Simulation summary

| Formula | Space group | Method | Remark | Formation energy with respect to competing phases [meV atom⁻¹] |
|---|---|---|---|---|
| trigonal Au<sub>6</sub>Bi<sub>2</sub>Ca | P3m1 | r2SCAN+rVV10 | with spin-orbit coupling | 31 |
| tetragonal BiBrO<sub>2</sub>Sn | I4mm | HSE06+D3 | with spin-orbit coupling | 111 |
| hexagonal CaScTl | P6<sub>3</sub>/mmc | r²SCAN | with spin-orbit coupling | 54 |
| mu-phase Ni<sub>7</sub>Ta<sub>6</sub> | - | r2SCAN+rVV10 | with spin-orbit coupling | 41 |